[DFT (r2SCAN)] P4 Ru1 Si4 (space group #1): density = 3.70 g/cm³, energy above competing phases = -76 meV/atom, cohesive energy = 4.69 eV/atom
[DFT (r2SCAN)] Li2 O4 Pb1 Sr1 (space group #121): density = 5.88 g/cm³, energy above competing phases = 27 meV/atom, cohesive energy = 4.34 eV/atom
[DFT (r2SCAN)] C2 V5 (space group #15): density = 6.25 g/cm³, energy above competing phases = 42 meV/atom, cohesive energy = 5.96 eV/atom, states at Fermi level = 0.39 per eV per atom
[r²SCAN+rVV10] YUTe6 (space group Amm2): density = 7.47 g/cm³, energy above competing phases = -4 meV/atom, cohesive energy = 4.12 eV/atom, states at Fermi level = 0.36 per eV per atom